First-principles data

Within optB88-vdW//r2SCAN+rVV10, the reaction Hf(MeCp)2Me2 → C14H19Hf* + H* (by C-H scission; Hf(MeCp)2Me2 = dimethylbis(methylcyclopentadienyl)hafnium) at a full inhibitor layer of aniline (bound by aniline → C6H6N* + ½ H2; 2.7 per nm²) on bare (110) face of tungsten (slab cell with a surface area of 1.48 nm²) (remark: not checked against measurements) is found to have a saddle-point energy relative to the isolated reactants of 0.55 eV, a surface reaction barrier starting from the adsorbed state of 1.58 eV, a change in transition-state energy on inhibition, inhibited minus uninhibited, most favourable site on each surface of 2.21 eV and a reaction energy before product desorption, relative to the separated reactants of -0.20 eV.
Within optB88-vdW//r2SCAN+rVV10, the reaction MoOCl4 → MoCl4* + O* on Si<sub>0.5</sub>Ge<sub>0.5</sub>(100)(2×1) at 1 ML H coverage (one H on each dimer atom) (slab cell with a surface area of 1.22 nm²) (remark: not checked against measurements; one random arrangement of the alloy; other bonds change too) is found to have an energy change from isolated reactants to adsorbed products, surface annealed of -1.24 eV.
The reaction N-H* + HfCl4 → N-HfCl3* + HCl on aminated monoclinic HfO2(001), with 3.8 bridging NH2 and 3.8 bridging OH per nm² (1.06 nm² cell, gas at 10 Pa) was studied in transition-state theory on HSE06-D3(BJ)//r2SCAN+rVV10 (remark: r2SCAN+rVV10 missed its lab check on sticking probabilities; the slab has a lower form; with estimated vibrations), where its log10 of the first-order rate constant for reaction of the adsorbed species, in s⁻¹, at 250 °C equals -0.3.
Within rev-vdW-DF2//r2SCAN+rVV10, tricarbonyl(trimethylenemethane)ruthenium adsorbed on a full inhibitor layer of butylphosphonic acid (bound by BuPO3H2 → PC4H10O3* + ½ H2; 4.8 per nm²), less one molecule per cell, on bare (111) face of platinum (slab cell with a surface area of 1.67 nm²) (remark: not checked against measurements; the reference layer relaxed to a lower form) is found to have a molecular E<sub>ads</sub>, negative for exothermic adsorption of -0.63 eV.
H2 adsorbed on AlN(0001), with NH2 on three in four of the top Al atoms and NH3 on the rest, carrying the product of N-H* + Ru(EtCp)(NC4H4) → N-Ru(EtCp)* + pyrrole (slab cell with a surface area of 1.00 nm²) was studied in transition-state theory on r2SCAN+rVV10 (remark: not checked against measurements; the polar slab has an unscreened field; the precursor's own reaction is doubtful), where its log10 of the prefactor of molecular desorption in s⁻¹ at 250 °C equals 12.5, its log10(k<sub>des</sub>/s⁻¹) for molecular desorption at 150 °C equals 12.7, its log10(k<sub>des</sub>/s⁻¹) for molecular desorption at 250 °C equals 12.7, its log10(k<sub>des</sub>/s⁻¹) for molecular desorption at 350 °C equals 12.6 and its log10(k<sub>des</sub>/s⁻¹) for molecular desorption at 450 °C equals 12.6.
The reaction MoO2Cl2 → MoO2Cl* + Cl* at a full inhibitor layer of 3-hexyne (bound by hexyne + H* → C6H11*; 2.8 per nm²) on w-CoO(0001) with a bridging OH density of 5.7 × 10¹⁴ cm⁻² (Co native oxide model) (slab cell with a surface area of 1.40 nm²) was studied in HSE06-D3(BJ)//r2SCAN+rVV10 (remark: not checked against measurements; other bonds change too), where its reaction energy before product desorption, relative to the separated reactants equals -1.44 eV.
Within transition-state theory on r2SCAN+rVV10, the reaction MoO2Cl2 → MoO2Cl* + Cl* at a full inhibitor layer of butylphosphonic acid (bound by BuPO3H2 → PC4H10O3* + ½ H2; 5.4 per nm²) on bare (0001) face of cobalt (supercell area 1.47 nm², p<sub>gas</sub> = 10 Pa) (remark: not checked against measurements; from a constrained structure, not a true saddle; the inhibitors move aside, over an unknown barrier; the product can fall back, so it assumes a further step that takes 1 s; the top may be a constrained point on the way into the layer; with estimated vibrations) is found to have a log10 of the net turnover frequency in s⁻¹ at 250 °C, neglecting competing reactions of -26.7, a log10 of the net turnover frequency in s⁻¹ at 400 °C, neglecting competing reactions of -23.8 and a log10 of the net turnover frequency in s⁻¹ at 550 °C, neglecting competing reactions of -21.8.
GaCl3 adsorbed on a full inhibitor layer of aniline (bound by aniline + OH* → C6H6N* + H2O; 4.5 per nm²), less one molecule per cell, on non-crystalline Al<sub>2</sub>O<sub>3</sub> with 7.2 surface OH groups per square nanometer (slab cell with a surface area of 1.11 nm²) was studied in HSE06-D3(BJ)//r2SCAN+rVV10 (remark: not checked against measurements; it binds more strongly between the inhibitors; one patch of a glass that a learned potential made; the slab has a lower form), where its molecular E<sub>ads</sub>, negative for exothermic adsorption equals -1.25 eV.